Calculated properties

The (110) surface of alpha-Sn (space group Fd-3m) (18.8 Å film, hydrogen-capped) was studied in DFT-PBE, where its z_max − z_min of the non-H nuclei in the slab equals 16.34 Å and its closest contact distance among atoms other than hydrogen equals 2.852 Å.
A (001)-oriented surface of RuNiGeSi (space group P21/m, #11) (d_slab = 12.9 Å) was studied in SevenNet-0 (machine-learned potential), where its surface energy per unit area equals 1.0 J m-2.
Within DFT-PBE, a boron substitutional on silicon (BSi) in Si3C5 (space group P-43m, #215) (on 1 of 12 sublattice sites) is found to have a lattice constant a of 4.171 Å, a mean dopant-site bond length (CN = 4) of 1.725 Å and a relative variation of the volume per atom of -2.561 %.
The (110) surface of 3C-SiC (space group F-43m) (13.9 Å film, hydrogen-capped) was studied in PBE+D3, where its EA equals 3.4 eV.
Within DFT-PBEsol, a (100)-oriented surface of Co3Pd (space group Imm2, #44) (d_slab = 5.1 Å) is found to have a surface energy per unit area of 2.5 J m-2.
Within HSE06@PBE, a (11-20)-oriented surface of ferroelectric LiTaO3 (d_slab = 10.4 Å) is found to have an EA of 2.6 eV.
Experiment gives CdSe (wurtzite, P63mc) an electron affinity of 4.95 eV (300 K). Within DFT-r2SCAN, the (10-10) surface of wurtzite CdSe (space group P63mc) (3.8 Å film) is found to have an EA of 3.8 eV.
A (11-20)-oriented surface of Ba2SrSi6 (space group P-3m1, #164) (d_slab = 6.0 Å) was studied in DFT-PBEsol, where its workfunction equals 3.5 eV.
Within DFT-PBEsol, an iron substitutional on nickel (FeNi) in PtNiCuAl3 (space group R3m, #160) (on 1 of 4 sublattice sites) is found to have a near-Fermi-level density of states (DOS, window half-width ≈ 0.4 eV) of 0.551 states/eV per atom, a spin polarization near EF of -17.40 %, a total magnetization of the cell of 2.974 μB and a maximum atom-resolved spin moment of 2.740 μB.
In4BP5 (space group Cm) was studied in DFT-r2SCAN, where its lattice constant a equals 13.12 Å, its unit-cell parameter b equals 3.960 Å, its c-axis length equals 9.784 Å, its ρ_calc equals 4.638 g/cc, its mean NN distance equals 2.330 Å and its lattice parameter β (conventional cell) equals 118.3 deg.
A (0001)-oriented surface of Pt2Ga3 (space group P-3m1, #164) (d_slab = 5.2 Å) was studied in optB88-vdW, where its calculated bandgap equals 0.0 eV.
Zn8Se3STe4 (space group I-4m2, #119) was studied in PBE+D4, where its formation energy equals -0.6 eV/atom.
ordered Nb0.25Ta0.75Se2 (space group C2/m, #12) was studied in optB88-vdW, where its near-Fermi-level density of states (DOS, window half-width ≈ 0.4 eV) equals 0.622 states/eV per atom.
Within DFT (LDA), ordered W0.5Mo0.5N (space group Pmm2, #25) is found to have a lattice constant a of 2.835 Å, a unit-cell parameter b of 2.837 Å and a c-axis length of 4.919 Å.
A (101)-oriented surface of tetragonal YBa2Cu3O6 (space group P4/mmm, #123) (d_slab = 7.4 Å) was studied in DFT-PBE, where its near-Fermi-level density of states (DOS, window half-width ≈ 0.2 eV) equals 0.586 states/eV per atom.
Within DFT-PBE, ordered InSb0.25As0.75 (space group P-43m, #215) (remark: doubtful: the k-mesh, or the interpolation on it, may be too coarse) is found to have a Debye temperature from elastic constants of 192.7 K.